LAK on r2SCAN geometries gives an O atom (bonded to 2 Ga and 2 Zn; 2.83 Å from the defect) at an O vacancy holding two H (charge 0; as two H on metals; the missing O was bonded to 1 In, 1 Ga and 1 Zn; nearest metals Ga at 2.0 Å, Zn at 2.2 Å, In at 2.2 Å, Ga at 3.0 Å and Zn at 3.7 Å) in InGaZnO4 (amorphous, low density, 4.75 g/cm³) (remark: such values missed their lab check; a learned potential made the glass) a ¹⁷O QCC (C_Q) of 2.69 MHz.